Relaxed structures from a DFT study of a free-standing (100) film of 6 cation layers cut from polar orthorhombic (Pca21) ZrO2; polar axis c, 1×2 cell, bare, doped with 1 Zn for Zr and 1 O vacancy per 51 Å² cell

They can include metastable forms, forms that only their symmetry keeps from distorting, and reference structures, such as a clean host or a free molecule. Many lattices were held, and may come from another functional. Learned potentials proposed many of the starting structures, and made any amorphous part.

A film (47 O, 1 Zn and 23 Zr atoms), relaxed in r2SCAN+rVV10:
71
Lattice="5.0622 0 0 0 10.1693 0 0 0 29.3" pbc="T T F"
O 2.475 2.446 6.985
O 2.485 7.546 7.004
O 5.059 5.14 7.144
O 5.052 0.043 7.154
Zr 1.281 3.734 7.919
Zr 1.28 8.821 7.937
Zr 3.737 1.246 8.069
Zr 3.749 6.331 8.075
O 4.851 2.769 8.794
O 4.866 7.848 8.826
O 2.429 5.012 8.999
O 2.421 10.101 9.023
O 2.41 2.483 9.589
O 2.422 7.568 9.617
O 4.831 0.293 9.874
O 4.838 5.372 9.863
Zr 3.722 3.747 10.531
Zr 3.728 8.837 10.551
Zr 1.306 1.221 10.796
Zr 1.292 6.31 10.801
O 0.261 2.909 11.441
O 0.25 7.993 11.479
O 2.645 5.031 11.765
O 2.655 10.115 11.794
O 2.673 2.492 12.175
O 2.663 7.583 12.223
O 0.265 0.391 12.571
O 0.255 5.474 12.555
Zr 1.325 3.754 13.169
Zr 1.323 8.837 13.204
Zr 3.707 1.217 13.466
Zr 3.723 6.31 13.483
O 4.747 2.957 14.08
O 4.782 8.029 14.143
O 2.382 5.038 14.448
O 2.357 10.121 14.482
O 2.335 2.505 14.779
O 2.383 7.577 14.881
O 4.733 0.402 15.237
O 4.775 5.519 15.226
Zr 3.688 3.792 15.795
Zr 3.742 8.814 15.891
Zr 1.32 1.196 16.07
Zr 1.287 6.367 16.193
O 0.189 2.876 16.74
O 0.314 8.092 16.846
O 2.634 5.065 17.106
O 2.69 10.149 17.107
O 2.634 2.531 17.359
O 2.725 7.617 17.618
O 0.199 5.402 17.837
O 0.39 0.462 17.919
Zr 1.275 3.715 18.434
Zr 3.728 1.316 18.603
Zr 1.464 9.031 18.686
Zr 3.697 6.226 18.807
O 4.774 2.848 19.428
O 0.093 7.658 19.523
O 2.291 5.018 19.668
O 3.061 9.938 19.667
O 2.29 2.414 20.022
O 2.665 7.48 20.411
O 0.58 10.012 20.5
O 4.711 5.256 20.578
Zn 0.799 1.676 21.022
Zr 4.259 8.686 21.019
Zr 3.509 3.703 21.196
Zr 1.281 6.184 21.304
O 4.587 2.435 22.155
O 2.263 4.834 22.315
O 0.206 7.586 22.285

A film (47 O, 1 Zn and 23 Zr atoms), relaxed in r2SCAN+rVV10:
71
Lattice="5.0622 0 0 0 10.1693 0 0 0 29.4" pbc="T T F"
O 2.503 2.493 7.017
O 2.503 7.584 7.039
O 0.015 0.088 7.179
O 0.017 5.18 7.183
Zr 1.307 3.777 7.954
Zr 1.301 8.864 7.967
Zr 3.764 1.289 8.098
Zr 3.768 6.373 8.111
O 4.88 2.808 8.829
O 4.884 7.892 8.851
O 2.449 5.054 9.043
O 2.447 10.142 9.051
O 2.44 2.524 9.621
O 2.443 7.609 9.652
O 4.859 0.329 9.897
O 4.858 5.417 9.904
Zr 3.748 3.788 10.568
Zr 3.754 8.877 10.58
Zr 1.331 1.26 10.822
Zr 1.32 6.347 10.841
O 0.286 2.947 11.475
O 0.275 8.032 11.504
O 2.674 5.069 11.815
O 2.681 10.154 11.821
O 2.695 2.531 12.208
O 2.681 7.617 12.262
O 0.292 0.425 12.585
O 0.282 5.514 12.6
Zr 1.353 3.791 13.209
Zr 1.338 8.872 13.233
Zr 3.738 1.252 13.487
Zr 3.738 6.337 13.525
O 4.781 2.988 14.109
O 4.787 8.066 14.157
O 2.392 5.07 14.512
O 2.385 10.156 14.509
O 2.388 2.537 14.817
O 2.391 7.611 14.923
O 4.771 0.43 15.233
O 4.784 5.549 15.27
Zr 3.732 3.802 15.854
Zr 3.754 8.862 15.902
Zr 1.357 1.237 16.092
Zr 1.319 6.355 16.229
O 0.305 2.964 16.725
O 0.298 8.083 16.852
O 2.667 5.061 17.165
O 2.684 10.155 17.155
O 2.718 2.504 17.455
O 2.696 7.62 17.665
O 0.317 0.466 17.83
O 0.23 5.424 17.895
Zr 1.309 3.705 18.475
Zr 1.37 9.044 18.603
Zr 3.733 1.233 18.785
Zr 3.697 6.225 18.845
O 4.778 2.873 19.455
O 0.069 7.713 19.546
O 2.287 5.023 19.725
O 2.801 9.915 19.768
O 2.312 2.419 20.125
O 0.205 0.089 20.352
O 2.692 7.435 20.486
O 4.703 5.306 20.635
Zr 4.193 8.717 21.029
Zn 0.786 1.778 21.095
Zr 3.505 3.758 21.262
Zr 1.275 6.222 21.36
O 4.608 2.54 22.253
O 0.253 7.722 22.286
O 2.258 4.886 22.383

A film (47 O, 1 Zn and 23 Zr atoms), relaxed in r2SCAN+rVV10:
71
Lattice="5.0622 0 0 0 10.1693 0 0 0 29.4" pbc="T T F"
O 2.514 2.45 7.024
O 2.518 7.539 7.028
O 0.03 0.049 7.185
O 0.031 5.137 7.184
Zr 1.318 3.733 7.958
Zr 1.318 8.818 7.962
Zr 3.777 1.246 8.105
Zr 3.779 6.331 8.107
O 4.888 2.772 8.833
O 4.894 7.853 8.841
O 2.458 5.013 9.046
O 2.458 10.098 9.052
O 2.448 2.482 9.629
O 2.454 7.566 9.636
O 4.865 0.297 9.907
O 4.865 5.38 9.906
Zr 3.759 3.747 10.57
Zr 3.764 8.832 10.574
Zr 1.341 1.218 10.831
Zr 1.336 6.306 10.833
O 0.296 2.911 11.479
O 0.301 8.002 11.486
O 2.688 5.027 11.82
O 2.695 10.112 11.824
O 2.702 2.489 12.22
O 2.705 7.576 12.232
O 0.309 0.397 12.601
O 0.3 5.482 12.596
Zr 1.355 3.748 13.213
Zr 1.363 8.832 13.222
Zr 3.749 1.216 13.501
Zr 3.742 6.294 13.509
O 4.774 2.966 14.114
O 4.795 8.036 14.126
O 2.39 5.031 14.513
O 2.403 10.115 14.515
O 2.383 2.492 14.84
O 2.401 7.572 14.869
O 4.788 0.418 15.259
O 4.778 5.512 15.259
Zr 3.731 3.756 15.862
Zr 3.77 8.83 15.868
Zr 1.367 1.204 16.145
Zr 1.332 6.311 16.175
O 0.307 2.942 16.75
O 0.352 8.074 16.784
O 2.68 5.038 17.158
O 2.728 10.129 17.154
O 2.719 2.486 17.488
O 2.755 7.596 17.555
O 0.352 0.438 17.932
O 0.259 5.453 17.882
Zr 1.318 3.708 18.49
Zr 1.462 8.938 18.533
Zr 3.707 6.224 18.808
Zr 3.754 1.246 18.853
O 4.754 2.961 19.472
O 5.035 7.85 19.481
O 2.264 5.074 19.712
O 2.656 9.996 19.779
O 2.31 2.487 20.187
O 2.577 7.539 20.318
O 4.996 0.327 20.562
O 4.662 5.429 20.604
Zr 4.103 8.807 20.993
Zn 0.768 1.932 21.178
Zr 3.482 3.874 21.283
Zr 1.239 6.328 21.32
O 0.2 7.817 22.231
O 4.676 2.826 22.334
O 2.26 5.061 22.376

A film (47 O, 1 Zn and 23 Zr atoms), relaxed in r2SCAN+rVV10:
71
Lattice="5.0622 0 0 0 10.1693 0 0 0 29.4" pbc="T T F"
O 2.499 2.467 6.996
O 2.497 7.551 7.006
O 0.01 0.057 7.143
O 0.009 5.143 7.155
Zr 1.299 3.746 7.933
Zr 1.295 8.834 7.934
Zr 3.762 1.257 8.068
Zr 3.761 6.342 8.078
O 4.881 2.77 8.818
O 4.881 7.856 8.821
O 2.446 5.024 9.013
O 2.447 10.111 9.007
O 2.435 2.495 9.603
O 2.437 7.578 9.617
O 4.862 0.287 9.855
O 4.858 5.379 9.875
Zr 3.74 3.761 10.546
Zr 3.75 8.845 10.548
Zr 1.313 1.234 10.792
Zr 1.314 6.322 10.808
O 0.264 2.909 11.472
O 0.268 7.994 11.478
O 2.66 5.044 11.779
O 2.665 10.131 11.768
O 2.685 2.513 12.198
O 2.688 7.593 12.219
O 0.27 0.383 12.542
O 0.267 5.479 12.58
Zr 1.343 3.765 13.187
Zr 1.347 8.854 13.201
Zr 3.737 1.227 13.458
Zr 3.733 6.324 13.494
O 4.802 2.946 14.137
O 4.798 8.035 14.142
O 2.406 10.135 14.444
O 2.384 5.057 14.46
O 2.37 2.513 14.826
O 2.382 7.607 14.851
O 4.783 0.44 15.19
O 4.761 5.507 15.286
Zr 3.717 3.748 15.848
Zr 3.737 8.878 15.839
Zr 1.269 1.326 16.144
Zr 1.336 6.309 16.143
O 0.286 8.029 16.822
O 0.228 2.993 16.889
O 2.61 0.004 17.065
O 2.639 5.001 17.07
O 2.655 2.556 17.534
O 2.793 7.671 17.483
O 0.186 0.33 17.75
O 0.465 5.639 18.003
Zn 3.774 6.222 18.279
Zr 1.393 8.913 18.377
Zr 3.764 1.313 18.686
Zr 1.429 3.997 18.713
O 0.094 2.577 19.532
O 2.379 0.12 19.592
O 2.991 5.176 19.727
O 1.768 7.884 20.138
O 2.614 2.58 20.258
O 4.849 10.095 20.364
O 0.559 4.902 20.615
Zr 1.164 1.302 21.117
Zr 4.097 3.709 21.23
Zr 3.255 9.087 21.176
Zr 2.088 6.094 21.293
O 3.581 7.347 21.96
O 2.229 0.106 22.296
O 0.008 2.352 22.27
O 2.89 4.691 22.404

A film (47 O, 1 Zn and 23 Zr atoms), relaxed in r2SCAN+rVV10:
71
Lattice="5.0622 0 0 0 10.1693 0 0 0 29.3" pbc="T T F"
O 2.418 2.478 6.978
O 2.428 7.577 6.991
O 4.992 0.067 7.129
O 4.997 5.162 7.127
Zr 1.219 3.763 7.911
Zr 1.22 8.853 7.922
Zr 3.683 1.273 8.051
Zr 3.689 6.359 8.056
O 4.8 2.786 8.795
O 4.818 7.862 8.82
O 2.375 5.041 8.978
O 2.371 10.129 8.997
O 2.352 2.513 9.586
O 2.368 7.596 9.603
O 4.788 0.301 9.84
O 4.789 5.384 9.844
Zr 3.659 3.78 10.524
Zr 3.674 8.865 10.537
Zr 1.236 1.251 10.779
Zr 1.226 6.346 10.782
O 0.175 2.916 11.457
O 0.186 8.01 11.479
O 2.57 5.067 11.739
O 2.588 10.15 11.758
O 2.602 2.532 12.182
O 2.614 7.619 12.204
O 0.187 0.395 12.531
O 0.173 5.486 12.544
Zr 1.257 3.789 13.162
Zr 1.28 8.876 13.193
Zr 3.664 1.255 13.447
Zr 3.655 6.344 13.47
O 4.723 2.963 14.131
O 4.759 8.021 14.164
O 2.321 0.002 14.437
O 2.306 5.086 14.407
O 2.28 2.555 14.805
O 2.319 7.634 14.828
O 4.708 0.433 15.176
O 4.682 5.526 15.265
Zr 3.6 3.808 15.817
Zr 3.691 8.861 15.841
Zr 1.207 1.313 16.092
Zr 1.218 6.399 16.15
O 0.01 2.903 16.904
O 0.255 8.114 16.887
O 2.605 0.04 17.032
O 2.484 5.042 17.021
O 2.724 7.681 17.45
O 2.492 2.596 17.497
O 0.241 0.378 17.753
O 0.287 5.649 17.976
Zn 3.596 6.226 18.388
Zr 1.478 9.031 18.441
Zr 3.794 1.453 18.537
Zr 1.282 4.008 18.655
O 0.064 2.543 19.547
O 2.731 0.058 19.579
O 2.731 5.099 19.699
O 2.329 7.765 20.149
O 0.201 9.865 20.243
O 2.575 2.538 20.269
O 0.32 4.85 20.509
Zr 1.295 1.194 21.143
Zr 3.7 8.939 21.138
Zr 1.546 6.186 21.236
Zr 3.897 3.738 21.257
O 4.959 7.439 21.681
O 5.061 2.317 22.152
O 2.539 10.159 22.201
O 2.733 5.001 22.322

A film (47 O, 1 Zn and 23 Zr atoms), relaxed in r2SCAN+rVV10:
71
Lattice="5.0622 0 0 0 10.1693 0 0 0 29.2" pbc="T T F"
O 5.003 0.127 7.019
O 2.48 2.683 7.027
O 2.465 7.742 7.02
O 5.014 5.219 7.065
Zr 3.743 1.402 7.963
Zr 1.222 3.943 7.991
Zr 3.73 6.493 7.983
Zr 1.203 9.022 7.961
O 2.471 0.127 8.883
O 5.015 2.666 8.916
O 2.499 5.201 8.94
O 4.989 7.769 8.914
O 5.001 0.133 9.636
O 2.488 2.662 9.639
O 2.465 7.749 9.63
O 5.034 5.209 9.701
Zr 1.204 1.398 10.608
Zr 3.74 3.935 10.625
Zr 3.747 9.009 10.601
Zr 1.239 6.481 10.668
O 2.456 0.099 11.585
O 5.044 2.706 11.629
O 5.031 7.784 11.626
O 2.515 5.207 11.65
O 4.999 0.172 12.236
O 2.492 2.66 12.216
O 2.5 7.749 12.208
O 5.054 5.263 12.342
Zr 1.237 3.893 13.242
Zr 1.267 9.075 13.178
Zr 3.77 1.441 13.284
Zr 3.772 6.511 13.305
O 2.375 0.262 14.229
O 4.865 2.853 14.261
O 2.348 5.31 14.279
O 0.037 7.827 14.267
O 2.348 2.754 14.846
O 2.578 7.867 14.755
O 4.923 0.236 14.865
O 4.757 5.449 15.091
Zr 1.298 6.62 15.769
Zr 1.261 1.353 15.888
Zr 3.855 8.993 15.914
Zr 3.588 4.023 15.957
O 2.573 0.099 16.843
O 4.929 2.631 16.848
O 1.922 5.03 16.878
O 0.076 7.77 16.916
O 2.57 7.665 17.366
O 0.064 0.065 17.537
O 2.388 2.556 17.456
O 4.309 4.848 17.829
Zr 0.944 3.828 18.291
Zn 3.9 6.643 18.347
Zr 3.722 1.326 18.411
Zr 1.294 8.832 18.523
O 2.672 10.117 19.433
O 0.129 2.334 19.467
O 0.135 7.455 19.542
O 2.605 7.591 20.143
O 2.743 2.508 20.165
O 0.563 4.785 20.156
O 0.249 9.954 20.283
Zr 1.523 1.13 21.085
Zr 4.198 3.588 21.063
Zr 1.348 6.389 21.095
Zr 3.975 8.753 21.131
O 2.955 5.106 21.592
O 0.29 2.377 22.126
O 2.764 10.072 22.069
O 0.133 7.534 22.181

A film (47 O, 1 Zn and 23 Zr atoms), relaxed in r2SCAN+rVV10:
71
Lattice="5.0622 0 0 0 10.1693 0 0 0 29.3" pbc="T T F"
O 2.561 2.367 6.985
O 2.565 7.456 6.994
O 0.077 5.054 7.15
O 0.075 10.134 7.145
Zr 1.363 3.649 7.921
Zr 1.363 8.736 7.925
Zr 3.823 1.163 8.066
Zr 3.826 6.248 8.073
O 4.933 2.688 8.797
O 4.941 7.771 8.808
O 2.504 4.93 9.009
O 2.502 10.017 9.012
O 2.49 2.401 9.589
O 2.5 7.484 9.604
O 4.91 0.212 9.864
O 4.911 5.298 9.875
Zr 3.797 3.667 10.534
Zr 3.811 8.751 10.54
Zr 1.382 1.138 10.792
Zr 1.383 6.225 10.8
O 0.334 2.829 11.448
O 0.347 7.918 11.455
O 2.727 4.943 11.781
O 2.734 10.03 11.781
O 2.741 2.41 12.18
O 2.756 7.492 12.204
O 0.342 0.31 12.552
O 0.344 5.405 12.572
Zr 1.392 3.669 13.173
Zr 1.409 8.75 13.186
Zr 3.793 1.136 13.456
Zr 3.804 6.229 13.493
O 4.807 2.889 14.083
O 4.849 7.957 14.105
O 2.444 4.963 14.471
O 2.43 10.05 14.468
O 2.382 2.427 14.795
O 2.454 7.508 14.838
O 4.816 0.34 15.202
O 4.831 5.434 15.279
Zr 3.723 3.706 15.801
Zr 3.811 8.746 15.859
Zr 1.404 1.094 16.085
Zr 1.425 6.256 16.185
O 0.24 2.81 16.788
O 0.384 7.993 16.779
O 2.703 4.9 17.133
O 2.75 10.047 17.085
O 2.681 2.41 17.427
O 2.762 7.516 17.526
O 0.328 0.294 17.819
O 0.458 5.484 17.959
Zr 1.279 3.72 18.322
Zr 1.459 8.83 18.535
Zr 3.851 1.225 18.643
Zn 4.029 6.532 18.57
O 4.903 2.794 19.474
O 4.939 8.031 19.527
O 2.355 0.256 19.628
O 2.27 3.151 20.178
O 4.397 5.61 20.412
O 2.234 7.994 20.452
O 4.713 0.476 20.562
Zr 0.902 1.858 21.222
Zr 0.645 6.991 21.228
Zr 3.409 4.278 21.393
Zr 3.309 9.468 21.369
O 1.92 5.49 21.947
O 2.15 0.656 22.265
O 4.76 3.044 22.259
O 4.612 8.193 22.315

A film (47 O, 1 Zn and 23 Zr atoms), relaxed in r2SCAN+rVV10:
71
Lattice="5.0622 0 0 0 10.1693 0 0 0 29.4" pbc="T T F"
O 0.719 5.062 7.015
O 0.732 10.162 7.002
O 3.095 2.501 7.213
O 3.101 7.58 7.171
Zr 4.552 1.24 7.926
Zr 4.538 6.323 7.922
Zr 1.894 3.815 8.128
Zr 1.906 8.895 8.093
O 3.293 5.09 8.806
O 3.306 10.166 8.785
O 0.403 7.773 9.027
O 0.386 2.687 9.067
O 0.681 0.159 9.638
O 0.672 5.241 9.64
O 2.822 7.91 9.903
O 2.793 2.846 9.964
Zr 4.299 9.187 10.549
Zr 4.304 4.105 10.572
Zr 1.547 1.57 10.886
Zr 1.571 6.655 10.851
O 3.029 0.277 11.485
O 3.026 5.354 11.494
O 0.019 2.645 11.849
O 0.048 7.726 11.798
O 0.387 0.092 12.263
O 0.389 5.176 12.28
O 2.476 7.589 12.6
O 2.431 2.464 12.695
Zr 3.956 1.179 13.241
Zr 3.955 6.286 13.229
Zr 1.193 8.824 13.548
Zr 1.175 3.745 13.605
O 2.657 5.066 14.219
O 2.652 10.137 14.208
O 4.75 7.755 14.479
O 4.693 2.659 14.551
O 0.017 0.116 14.923
O 0.043 5.217 14.92
O 2.15 7.854 15.253
O 2.007 2.889 15.431
Zr 3.617 4.139 15.942
Zr 3.588 9.156 15.902
Zr 0.936 6.585 16.231
Zr 0.726 1.583 16.275
O 2.156 0.139 16.973
O 2.325 5.251 17.019
O 4.604 7.766 17.101
O 4.156 2.578 17.173
O 4.631 0.096 17.529
O 4.796 5.199 17.59
O 2.038 7.587 17.909
O 1.467 2.291 18.141
Zr 3.202 1.282 18.539
Zn 1.111 4.141 18.452
Zr 0.794 9.01 18.606
Zr 3.468 6.353 18.756
O 2.259 9.997 19.647
O 2.265 4.982 19.738
O 4.78 7.719 19.681
O 4.812 0.161 20.235
O 2.756 2.307 20.373
O 4.699 5.224 20.4
O 2.413 7.484 20.579
Zr 1.247 1.187 21.2
Zr 3.462 3.961 21.295
Zr 3.647 8.896 21.281
Zr 1.026 6.343 21.388
O 0.053 2.699 21.768
O 4.917 7.722 22.298
O 2.384 10.147 22.285
O 2.241 5.081 22.398

A film (47 O, 1 Zn and 23 Zr atoms), relaxed in r2SCAN+rVV10:
71
Lattice="5.0622 0 0 0 10.1693 0 0 0 29.4" pbc="T T F"
O 2.464 2.409 7.022
O 2.429 7.448 7.015
O 5.02 10.132 7.098
O 4.997 5.015 7.162
Zr 1.227 8.754 7.929
Zr 1.241 3.662 7.967
Zr 3.73 1.163 8.051
Zr 3.7 6.247 8.076
O 4.837 7.733 8.819
O 4.883 2.619 8.89
O 2.392 4.945 9.038
O 2.422 10.024 8.95
O 2.409 2.411 9.63
O 2.387 7.496 9.628
O 4.859 0.125 9.785
O 4.829 5.241 9.865
Zr 3.696 8.764 10.548
Zr 3.683 3.682 10.585
Zr 1.217 1.168 10.761
Zr 1.263 6.227 10.8
O 0.174 7.842 11.49
O 0.138 2.761 11.567
O 2.567 10.062 11.691
O 2.593 4.963 11.799
O 2.579 2.449 12.23
O 2.614 7.509 12.235
O 0.137 0.213 12.45
O 0.184 5.342 12.558
Zr 1.273 3.702 13.248
Zr 1.254 8.762 13.184
Zr 3.687 1.15 13.402
Zr 3.704 6.256 13.5
O 4.813 2.746 14.242
O 4.759 7.895 14.167
O 2.34 10.083 14.331
O 2.398 4.978 14.502
O 2.326 2.457 14.836
O 2.317 7.543 14.864
O 4.741 0.245 15.095
O 4.86 5.289 15.236
Zr 3.659 3.673 15.862
Zr 3.616 8.844 15.853
Zr 1.154 1.233 16.044
Zr 1.308 6.265 16.178
O 4.992 7.705 16.875
O 2.354 10.07 16.903
O 0.043 2.745 16.989
O 2.864 5.13 17.14
O 2.622 2.499 17.495
O 2.468 7.686 17.5
O 5.038 0.231 17.696
O 0.547 5.519 18.054
Zn 1.362 3.79 18.239
Zr 3.874 6.486 18.449
Zr 1.321 9.098 18.547
Zr 4.011 1.64 18.759
O 2.624 0.217 19.5
O 4.863 7.984 19.474
O 0.433 2.863 19.698
O 2.292 7.821 20.203
O 0.077 0.264 20.323
O 4.074 5.591 20.287
O 3.052 2.627 20.487
Zr 0.722 6.743 21.014
Zr 3.708 9.138 21.064
Zr 1.565 1.382 21.208
Zr 4.6 3.783 21.283
O 1.108 4.993 21.765
O 2.585 0.056 22.233
O 4.809 7.909 22.193
O 0.352 2.376 22.385

A film (47 O, 1 Zn and 23 Zr atoms), relaxed in r2SCAN+rVV10:
71
Lattice="5.0622 0 0 0 10.1693 0 0 0 29.3" pbc="T T F"
O 4.978 5.489 6.993
O 2.399 7.926 7.022
O 5.052 0.457 7.154
O 2.581 2.929 7.365
Zr 1.194 4.299 7.975
Zr 3.698 6.727 7.987
Zr 1.218 9.267 7.986
Zr 3.829 1.633 8.271
O 4.875 8.119 8.762
O 0.177 2.939 9.002
O 2.592 5.312 9.045
O 2.487 0.268 9.075
O 0.085 5.518 9.604
O 2.5 7.85 9.643
O 5.006 0.358 9.776
O 2.981 2.557 10.237
Zr 3.817 9.066 10.613
Zr 4.166 4.133 10.716
Zr 1.356 1.389 10.781
Zr 1.485 6.461 10.791
O 0.3 8.087 11.397
O 0.574 3.021 11.604
O 2.711 5.114 11.778
O 2.735 0.238 11.873
O 2.679 7.695 12.233
O 0.121 5.534 12.281
O 0.268 0.386 12.465
Zr 1.25 8.858 13.21
Zn 1.033 3.985 13.319
Zr 3.619 6.22 13.458
Zr 3.786 1.131 13.613
O 4.557 2.955 13.963
O 4.744 7.959 14.062
O 2.258 4.937 14.466
O 2.376 9.992 14.527
O 2.369 2.305 14.828
O 2.344 7.463 14.832
O 4.809 0.267 15.148
O 4.685 5.432 15.137
Zr 3.643 3.666 15.757
Zr 3.679 8.694 15.837
Zr 1.352 1.11 16.143
Zr 1.284 6.161 16.078
O 0.222 2.831 16.666
O 0.255 7.918 16.721
O 2.625 4.926 17.088
O 2.697 10.011 17.122
O 2.604 2.368 17.522
O 2.634 7.458 17.498
O 0.253 0.26 17.844
O 0.209 5.34 17.802
Zr 1.244 3.656 18.463
Zr 1.268 8.722 18.494
Zr 3.68 6.158 18.744
Zr 3.695 1.075 18.761
O 4.796 2.717 19.401
O 4.801 7.79 19.41
O 2.371 4.887 19.679
O 2.385 9.974 19.703
O 2.405 2.325 20.293
O 2.394 7.418 20.269
O 4.827 0.096 20.486
O 4.819 5.183 20.463
Zr 3.714 3.655 21.21
Zr 3.713 8.738 21.215
Zr 1.261 1.05 21.372
Zr 1.248 6.139 21.352
O 5.032 2.464 22.13
O 5.028 7.54 22.133
O 2.453 4.865 22.287
O 2.456 9.935 22.307

A film (47 O, 1 Zn and 23 Zr atoms), relaxed in r2SCAN+rVV10:
71
Lattice="5.0622 0 0 0 10.1693 0 0 0 29.3" pbc="T T F"
O 2.945 2.389 7.031
O 2.966 7.508 7.015
O 0.295 4.922 7.133
O 0.28 10.011 7.24
Zr 1.696 3.657 7.928
Zr 1.723 8.738 7.96
Zr 4.127 1.149 8.146
Zr 4.159 6.225 8.071
O 0.457 7.511 8.837
O 0.449 2.435 8.859
O 2.676 5.095 8.978
O 2.642 0.009 9.078
O 2.908 2.556 9.641
O 2.906 7.641 9.656
O 0.05 5.186 9.837
O 5.055 0.152 9.994
Zr 1.496 1.425 10.594
Zr 1.484 6.471 10.562
Zr 3.869 3.943 10.819
Zr 3.828 9.023 10.902
O 0.205 2.63 11.578
O 0.201 7.685 11.588
O 2.354 5.002 11.715
O 2.289 10.112 11.839
O 2.665 7.554 12.249
O 2.641 2.496 12.269
O 4.845 4.976 12.501
O 4.662 9.896 12.747
Zr 1.196 3.675 13.228
Zr 1.229 8.662 13.271
Zr 3.671 6.257 13.519
Zr 3.405 1.055 13.591
O 4.812 2.512 14.319
O 2.31 5.038 14.372
O 5.019 7.559 14.391
O 1.766 0.071 14.479
O 2.229 2.56 14.834
O 2.432 7.617 14.884
O 4.82 5.166 15.155
O 4.141 0.351 15.471
Zn 3.758 8.676 15.833
Zr 0.83 1.357 15.862
Zr 3.524 3.783 15.857
Zr 1.097 6.478 16.072
O 4.952 2.828 17.018
O 2.468 5.078 16.988
O 4.964 7.839 17.089
O 2.447 2.41 17.452
O 2.358 7.628 17.606
O 0.429 0.373 17.68
O 0.085 5.365 17.82
Zr 1.326 3.87 18.492
Zr 3.931 1.471 18.587
Zr 1.153 8.891 18.632
Zr 3.72 6.482 18.653
O 2.81 10.056 19.11
O 5.019 2.823 19.639
O 2.452 5.159 19.585
O 4.853 7.837 19.698
O 2.476 2.632 20.196
O 0.016 0.255 20.3
O 2.304 7.816 20.362
O 4.83 5.411 20.525
Zr 3.66 9.158 21.126
Zr 1.044 1.655 21.28
Zr 3.556 4.089 21.261
Zr 1.015 6.66 21.407
O 2.416 0.315 21.973
O 2.277 5.278 22.243
O 4.838 2.836 22.258
O 4.848 7.98 22.285
